Calculated properties

r2SCAN meta-GGA run on MoSi2 (I4/mmm, #139), Rh in solid solution, chemical-potential range limited by precipitation of the pure elements or by vacancies forming spontaneously, without other compounds as competing phases (remark: this method missed its lab check; may not be converged with the cell's size; this route is in doubt) finished: activation energy for Mo-vacancy-mediated diffusion at equilibrium under Mo-rich conditions, referenced to the most stable site = 9.89 eV, Mo-rich equilibrium activation enthalpy of diffusion via V_Si, with its most stable site as the zero of energy = 2.91 eV, Si-rich equilibrium activation enthalpy of diffusion via V_Mo, with its most stable site as the zero of energy = 8.47 eV, activation energy for Si-vacancy-mediated diffusion at equilibrium under Si-rich conditions, referenced to the most stable site = 5.73 eV
PBEsol on r²SCAN geometries run on MoC (P-6m2, #187), Mg in solid solution, chemical-potential range limited by precipitation of the pure elements or by vacancies forming spontaneously, without other compounds as competing phases (remark: the same calculation in r2SCAN missed its lab check) finished: activation energy for Mo-vacancy-mediated diffusion at equilibrium under Mo-rich conditions, referenced to the most stable site = 8.76 eV, C-rich equilibrium activation enthalpy of diffusion via V_Mo, with its most stable site as the zero of energy = 8.31 eV